Calculated properties

| crystal | space group | case | method | remark | result |
|---|---|---|---|---|---|
| CsK2RhO2 | I4/mmm | +3% biaxial strain in the (001) plane, other dimensions held | PET-OMat-S+D3(BJ) (machine-learned potential) | - | E_strain 8.741 meV/atom; mean biaxial stress (tension positive) 1.851 GPa |
| BaCrO4 | I41/a | -1.5% uniaxial strain along [100], other dimensions held | PET-MAD-S 1.6 (machine-learned potential) | - | E_strain 1.129 meV/atom; axial stress under uniaxial loading (tensile positive) -1.562 GPa |
| Co1 Fe3 Ni7 Pt1 | Pmmm, #47 | biaxial ε∥ = -1%, (001) plane | EAM (force field) | - | E_strain 1.045 meV/atom; mean biaxial stress (tension positive) -1.552 GPa |
| S1 Zn1 | P6₃mc, #186 | uniaxial [11-20] strain of +2.4% | PET-OMAD-S (machine-learned potential) | - | E_strain 3.099 meV/atom; axial stress under uniaxial loading (tensile positive) 2.151 GPa |
| rock-salt YN | Fm-3m | +1.6% biaxial strain in the (110) plane, other dimensions held | SOGGA | - | E_strain 9.149 meV/atom; mean biaxial stress (tension positive) 6.402 GPa |
| As1 K3 P2 | C2/c, #15 | uniaxial [100] strain of +0.8% | vdW-DF | - | E_strain 0.104 meV/atom; axial stress under uniaxial loading (tensile positive) 0.122 GPa |
| Cd1 Sn5 Te6 | C2/m, #12 | uniaxial [010] strain of +2% | GGA-PBEsol | - | E_strain 1.667 meV/atom; axial stress under uniaxial loading (tensile positive) 0.923 GPa |
| C₂₂H₁₄N₂O₂S | C2/c, #15 | biaxial ε∥ = +0.8%, (100) plane | r2SCAN+D4 | - | E_strain 0.061 meV/atom; mean biaxial stress (tension positive) 0.124 GPa |
| Ag1 Pt4 Sb3 Sr2 | P-4m2, #115 | uniaxial [001] strain of -4.5% | GGA-PBEsol | doubtful | E_strain 8.145 meV/atom |
| Ge4 Lu3 Sc1 | Cm, #8 | (010) biaxial strain, ε∥ = +2%, ε⊥ = 0 | r²SCAN | doubtful | E_strain 11.21 meV/atom |
| V | Im-3m, #229 | uniaxial [111] strain of +2.25% | MEAM (force field) | - | E_strain 2.757 meV/atom; axial stress under uniaxial loading (tensile positive) 2.882 GPa |
| Mg1 Te1 | P4₂/mnm, #136 | uniaxial [100] strain of +1% | r2SCAN+SOC | - | E_strain -0.021 meV/atom; axial stress under uniaxial loading (tensile positive) 0.061 GPa |
| Bi1 O6 Ru2 | P-31m, #162 | biaxial ε∥ = +2%, (0001) plane | OFR2 | - | E_strain 6.776 meV/atom; mean biaxial stress (tension positive) 4.436 GPa |
| C1 Ge2 Mo1 W1 Y2 | Cm, #8 | uniaxial [001] strain of -3% | GGA-PBEsol | - | E_strain 7.663 meV/atom; axial stress under uniaxial loading (tensile positive) -4.416 GPa |
| Al5 Ir6 Li1 | Cmmm, #65 | uniaxial [001] strain of +0.5% | GGA-PBEsol | doubtful | E_strain 0.297 meV/atom |
| brownmillerite Ba₂In₂O₅ | - | (001) biaxial strain, ε∥ = +1%, ε⊥ = 0 | r²SCAN | - | E_strain 2.162 meV/atom; mean biaxial stress (tension positive) 2.355 GPa |
| Cd2 Cu4 Hf1 S8 Sn1 | Amm2, #38 | uniaxial [100] strain of -0.8% | r²SCAN | - | E_strain 0.332 meV/atom; axial stress under uniaxial loading (tensile positive) -0.566 GPa |
| C18H10Cl2O2S2 | P-1 | -0.75% uniaxial strain along [100] | PET-OMAD-S+D3(BJ) (machine-learned potential) | - | E_strain 0.035 meV/atom; axial stress under uniaxial loading (tensile positive) -0.082 GPa |
| Ca1 Co1 Ga4 Ni2 | R-3m, #166 | biaxial ε∥ = -1.5%, (10-10) plane | r²SCAN | - | E_strain 3.512 meV/atom; mean biaxial stress (tension positive) -2.060 GPa |
| Ir1 Rh1 V2 | Cmmm, #65 | +1.8% shear, axes [100] and [001] | PET-MAD-S 1.6 (machine-learned potential) | - | E_strain 1.176 meV/atom; shear stress component 1.541 GPa |
| Cu2 Se4 Sr1 | I4₁/a, #88 | biaxial ε∥ = +3.6%, (001) plane | GGA-PBEsol | - | E_strain 7.058 meV/atom; mean biaxial stress (tension positive) 1.690 GPa |
| Ni1 Zn4 Zr5 | P4/mmm, #123 | biaxial ε∥ = +1.6%, (001) plane | r²SCAN | - | E_strain 2.854 meV/atom; mean biaxial stress (tension positive) 1.778 GPa |
| C1 Si5 | R32, #155 | biaxial ε∥ = -1%, (0001) plane | Tersoff (force field) | - | E_strain 2.991 meV/atom; mean biaxial stress (tension positive) -3.064 GPa |
| Ag7 Ge1 | Fm-3m, #225 | biaxial ε∥ = +0.5%, (001) plane | PET-OMAD-S (machine-learned potential) | - | E_strain 0.205 meV/atom; mean biaxial stress (tension positive) 0.399 GPa |
| Al1 In4 P4 Sb1 | Imm2, #44 | biaxial ε∥ = -3%, (001) plane | GFN1-xTB (tight binding) | - | E_strain 10.79 meV/atom; mean biaxial stress (tension positive) -2.208 GPa |
| Cu1 In5 | P4/mmm, #123 | biaxial ε∥ = -4.5%, (100) plane | LDA | doubtful | E_strain 17.00 meV/atom |
| In1 N4 Sc3 | Pm-3m, #221 | biaxial ε∥ = +2%, (001) plane | LAK | - | E_strain 10.42 meV/atom; mean biaxial stress (tension positive) 6.854 GPa |
| Cr6 Ge6 Zr1 | P6/mmm, #191 | uniaxial [0001] strain of -2.25% | PET-OMat-S (machine-learned potential) | - | E_strain 7.378 meV/atom; axial stress under uniaxial loading (tensile positive) -7.763 GPa |
| C2 Ca1 | I4/mmm, #139 | biaxial ε∥ = +1.5%, (001) plane | SevenNet-0+D3(BJ) (machine-learned potential) | - | E_strain 2.769 meV/atom; mean biaxial stress (tension positive) 1.836 GPa |
| HP3-SiS₂ | - | +1.2% shear, axes [110] and [001] | PBEsol+D3(BJ) | - | E_strain 0.397 meV/atom; shear stress component 0.523 GPa |
| UOsGa5 | P4/mmm | +3% biaxial strain in the (100) plane, other dimensions held | CHGNet 0.3.0 (machine-learned potential) | - | E_strain 17.43 meV/atom; mean biaxial stress (tension positive) 4.908 GPa |
| Li1 Rb1 Se1 | P4/nmm, #129 | uniaxial [100] strain of +1.2% | PET-OMat-S+D3(BJ) (machine-learned potential) | - | E_strain 0.421 meV/atom; axial stress under uniaxial loading (tensile positive) 0.443 GPa |